DFT results

Q: What does PBE+D3(BJ) give for SnSi2O6 [C2, No. 5] (remark: doubtful: it includes the strain energy of another functional's geometry)?
A: The energy of mixing from SiO2 and SnO2 in the P3221 structure is 10.02 meV/atom.

Q: What does PW91 give for CoCuSi2 (010) [Pmn2_1, No. 31] (10.4-Å-thick slab) (remark: doubtful: it includes the strain energy of another functional's geometry)?
A: The surface energy is 1.80 J/m2.

Q: What does r2SCAN give for SiC (11-20) [P3m1, No. 156] (9.3-Å-thick slab)?
A: The work function is 4.84 eV.
When SiC (4H, P63mc) is measured, the work function is 4.5 eV.

Q: What does PBE+D3(BJ) give for a neutral vacancy on the S sublattice (V_S) in molybdenite (MoS2) [P6_3/mmc, No. 194] (24-atom supercell, Mo-rich conditions)?
A: The formation energy is 1.80 eV.

Task: estimate the MACE-MPA-0 (machine-learned potential) result for TiWCr2C2 [P4mm].
Answer: bulk modulus 282 GPa

Task: estimate the revPBE+D3(BJ) result for a (010)-oriented film of SrCl2 (~13 Å thick, outermost Cl replaced by F).
Answer: calculated band gap 5.09 eV

Q: What does PET-OMat-S (machine-learned potential) give for neutral antisite Se on the Pd sublattice (Se_Pd) in pyrite-type PdSe2 (24-atom supercell, Se-rich conditions)?
A: The formation energy is 1.18 eV.

Task: estimate the PBE result for Heusler Ni2MnSn (110) [Fm-3m, No. 225] (8.4-Å-thick slab) (remark: doubtful: it includes the strain energy of another functional's geometry).
Answer: surface energy 1.38 J/m2

Task: estimate the PBEsol result for Mg2VBr6 [P-31m, No. 162].
Answer: elastic constant C33 68.41 GPa, elastic constant C44 26.99 GPa, largest spin moment on one atom 2.585 μB and Poisson's ratio (Hill average) 0.283

Task: estimate the LDA result for InP.
Answer: bulk modulus 71 GPa
Measurements on it find a bulk modulus of 71 GPa (cubic).

Task: estimate the SevenNet-0 (machine-learned potential) result for C substituting for N (next to 3 Mg and 2 Sn) in MgSnN2 [P-6m2] (1 in 16).
Answer: substitution energy 2.88 eV

Task: estimate the PBE result for a substitutional Cu impurity at the Cd site (Cu_Cd) in CdSiN2 [R3m, No. 160] (site fraction 1/7).
Answer: lattice constant a 3.136 Å, lattice constant c 17.44 Å, mean distance from the doped site to its 4 nearest neighbours 2.116 Å and change in volume per atom -1.366 %

Q: What does PBE give for hcp Mg (0001) [P6_3/mmc, No. 194] (5.2-Å-thick slab) (remark: doubtful: it includes the strain energy of another functional's geometry)?
A: The surface energy is 0.60 J/m2.
Experiment gives Mg (P63/mmc) a mean surface energy of 0.79 J/m².

Task: estimate the MACE-MPA-0 (machine-learned potential) result for half-Heusler ScPtSb.
Answer: volume 21.6 Å³/atom

Task: estimate the PBEsol+D3(BJ) result for Pb3GeSn2 (010) [Imm2, No. 44] (13.9-Å-thick slab).
Answer: work function 4.15 eV

Q: What does PBE+U give for the (110) surface of HfTiO4 [C2/m] (10.9 Å film) (remark: doubtful: it includes the strain energy of another functional's geometry)?
A: The surface energy is 0.74 J/m2.

Task: estimate the HSE06@PBE result for MgSiO3 [C2/m, No. 12].
Answer: calculated band gap 6.33 eV
Experiment gives MgSiO3 (enstatite, Pbca) a band gap of 8.8 eV (300 K, normal-incidence specular reflectance).

Q: What does PBEsol give for a substitutional N impurity at the O site (N_O) (site 1 of 2) in SiCO4 [C222_1, No. 20] (dopant: N, 6.25%)?
A: The net spin moment of the cell is 1 μB and the largest spin moment on one atom is 0.790 μB.

Q: What does SevenNet-l3i5 (machine-learned potential) give for Mg substituting for In in wurtzite InN [P63mc] (1 in 18)?
A: The substitution energy is -0.83 eV.

Task: estimate the PBEsol result for a substitutional Ag impurity at the Zn site (Ag_Zn) in K4ZnP2 [R-3m, No. 166] (+3% biaxial strain in the (0001) plane (indexed on the ordered cell), 1 in 4).
Answer: net spin moment of the cell 1 μB and largest spin moment on one atom 0.145 μB

Q: What does PBE give for ZrFePdSi2 (100) [I-4m2, No. 119] (7.7-Å-thick slab) (remark: doubtful)?
A: The mean distance to the nearest neighbour is 2.403 Å, the distance between the film's outermost nuclei is 6.301 Å and the shortest distance between two atoms is 2.247 Å.

Task: estimate the r2SCAN result for Si substituting for Ge in HfZrGe2S2 [P4mm] (25% Si) (remark: doubtful).
Answer: density of states within about 0.4 eV of the Fermi level 0.191 states/eV per atom

Q: What does PBEsol give for Pb5SnS4Se2 [P1, No. 1]?
A: The lattice constant a is 4.201 Å, the lattice constant b is 8.404 Å and the lattice constant c is 9.395 Å.

Task: estimate the r2SCAN result for CaZn3O4 [Amm2, No. 38].
Answer: lattice constant a 3.382 Å, lattice constant b 7.854 Å, lattice constant c 8.256 Å, density 4.547 g/cm³, mean distance to the nearest neighbour 1.985 Å and shortest distance between two atoms 1.943 Å